Calculated properties

DD-RSH-CAM predicts that Ge_In in InAlP2 (space group P-4m2) (remark: a lower state may be missing; a further charge may be stable; this method missed its lab check) has a highest thermodynamically stable charge state of 1 e.

DD-RSH-CAM gives Mn on Sr's site in cubic SrTiO3 (space group Pm-3m) (remark: the carriers may be the host's own; a charge may not be stable; a further charge may be stable; this method missed its lab check) a highest thermodynamically stable charge state of 3 e.

r2SCAN with HSE06 band edges gives Mg_Ba in rhombohedral BaTiO3 (space group R3m) (remark: the carriers may be the host's own; a charge may not be stable; a further charge may be stable) a highest thermodynamically stable charge state of 2 e.

r2SCAN+rVV10 with HSE06 band edges predicts that C_i in galena (PbS) (remark: a lower state may be missing; a charge may not be stable; a further charge may be stable; this method missed its lab check) has a highest thermodynamically stable charge state of 4 e.

DFT-HSE06 gives Be on Ge's site in alpha-quartz GeO2 (space group P3121) (remark: a charge may not be stable; the carriers may be the host's own) a highest thermodynamically stable charge state of 4 e.

r2SCAN+rVV10 with HSE06 band edges predicts that Pt_Cd in Mg3CdTe4 (space group P-43m) (ordered phase of the alloy) has a highest thermodynamically stable charge state of 1 e and a lowest stable charge state q of -2 e.

DFT-HSE06 gives interstitial H in PbZrO3 (space group Pbam) (remark: a lower state may be missing; the carriers may be the host's own; a further charge may be stable) a highest thermodynamically stable charge state of 1 e.

DD-RSH-CAM predicts that C_i in luzonite Ga3AlAs4 (ordered phase of the alloy) (remark: a lower state may be missing; this method missed its lab check) has a highest thermodynamically stable charge state of 1 e.

r2SCAN+rVV10 with HSE06 band edges gives Be_Sb in BiSbTe3 (space group P2/m) (ordered phase of the alloy) (remark: this method missed its lab check) a highest thermodynamically stable charge state of 0.00 e and a lowest stable charge state q of -1 e.

dielectric-dependent range-separated hybrid r2SCAN gives a single layer of 2H-MoSe2 in vacuum with two adjacent selenium atoms missing from the same plane (remark: a charge is only barely stable) a q_max (stable charge states) of 1 e.

r2SCAN with HSE06 band edges gives Bi_Y in YAl3N4 (space group Cm) (ordered phase of the alloy) a highest thermodynamically stable charge state of 2 e.

DFT-HSE06 gives Li_Al in InAl3P4 (space group P-43m) (ordered phase of the alloy) (remark: a charge may not be stable) a highest thermodynamically stable charge state of 4 e.

r2SCAN with HSE06 band edges gives Mn_i in CuAu-ordered GaAlAs2 (ordered phase of the alloy) (remark: a lower state may be missing) a highest thermodynamically stable charge state of 2 e and a lowest stable charge state q of 0.00 e.

DFT-HSE06 predicts that Au_Ti in Pb2ZrTiO6 (space group R3m) (remark: a further charge may be stable) has a highest thermodynamically stable charge state of 1 e and a lowest stable charge state q of -3 e.

DFT-HSE06 gives Na_i in InAl3As4 (space group P-43m) (ordered phase of the alloy) (remark: a lower state may be missing; this method missed its lab check) a highest thermodynamically stable charge state of 1 e and a lowest stable charge state q of 0.00 e.

r2SCAN with HSE06 band edges predicts that Cu_Al in Ga3AlP4 (space group P-43m) (ordered phase of the alloy) (remark: a charge may not be stable; this method missed its lab check) has a highest thermodynamically stable charge state of 1 e.